VWB2 (Amm2, No. 38) by r²SCAN -> elastic constant (C44) 245 GPa, elastic constant (C55) 225 GPa, elastic constant (C66) 284 GPa
CrGeSe3 (R-3) by r2SCAN+rVV10 -> elastic constant (C15) -4.8 GPa